LaY3GePTe2 in Pm | r²SCAN | DOS within ~0.4 eV of EF: 0.285 states/eV per atom | largest normal-mode wavenumber at the simulation cell's Brillouin-zone center: 267.9 cm^-1 | formation energy referenced to the P2/m phases of La4GePTe2 and Y4GePTe2: 6.904 meV per atom
Y6SnGeC2 in Fm-3m | r²SCAN-L | DOS within ~0.4 eV of EF: 0.429 states/eV per atom | formation energy referenced to the Pm-3m phases of Y3SnC and Y3GeC: 4.910 meV per atom